BaInAlTe$_4$ [I222, no. 23] was studied in DFT (r2SCAN), where its electronic permittivity by r2SCAN equals 6.95.